DFT results

gaseous AsH(NEt2)2⁻, doublet, anion of: bis(diethylamino)arsine; ωB97X-D3(BJ) (remark: the ion is at best metastable); center–ligand internuclear distance R(As–H) 1.530 Å; center–ligand internuclear distance R(As–N) 2.064 Å; H–As–N angle 84 degrees; θ(N–As–N) 154 degrees